Calculated properties

compound	space group	functional	shear modulus μ [GPa]	modulus of elasticity in tension [GPa]
Ca2AsI	R-3m	r2SCAN+rVV10	23	57